| compound | system | method | remark | result |
|---|---|---|---|---|
| 4H-SiC(0001) with bilayer steps and an adsorbed H layer | reaction SiH4(g) + H* → SiH3* + H2(g) (exchange with a surface group; the molecule's Si atom gives one of its own H atoms to the leaving group, and takes the surface's) at a surface C atom at a step's edge, in-plane supercell area 2.62 nm² | r2SCAN+rVV10 | the saddle covers only a later part of the step | Si-C distance at the transition state (a bond that the reaction forms) 2.34 Å; Si-H distance at the transition state (a bond that the reaction forms) 1.52 Å; H-H distance at the transition state (a bond that the reaction forms) 0.74 Å; Si-H distance at the transition state (a bond that the reaction breaks, shorter of two) 3.09 Å; Si-H distance at the transition state (a bond that the reaction breaks, longer of two) 3.22 Å; C-H distance at the transition state (a bond that the reaction breaks) 1.57 Å |
| amorphous SiO2 with 4.1 OH per nm² | etch step (*O)SiF3 + CF2(g) → SiF3-CF2-*O (CF2 inserting into the Si-O back bond; once the site has reacted with 2 HF), at a site where one Si atom starts bonded to F at 1.56, F at 1.57, F at 1.57, O at 1.60 Å, 1.45 nm² cell | r2SCAN+rVV10 | one patch of a glass that a learned potential made; one site of one small amorphous model; the surface is metastable, as it has a lower form | Si-C distance at the transition state (a bond that the reaction forms) 1.91 Å; O-C distance at the transition state (a bond that the reaction forms) 1.62 Å; Si-O distance at the transition state (a bond that the reaction breaks) 1.81 Å; lower bound on the transition state's imaginary frequency 155 cm-1 |